Task: estimate the DFT (PBEsol) result for a nanosheet of WReS<sub>3</sub>Se.
Answer: D(E) averaged from about 0.2 eV below to about 0.2 eV above E<sub>F</sub> 0.466 states/eV per atom

Task: estimate the revPBE result for L12 Ni<sub>3</sub>Ga.
Answer: D(E) averaged from about 0.2 eV below to about 0.2 eV above E<sub>F</sub> 0.950 states/eV per atom, average v<sub>F</sub> 2.328 10⁵ m/s, spin polarization ratio near the Fermi energy -34.44 % and highest spin moment of any atom 0.231 Bohr magnetons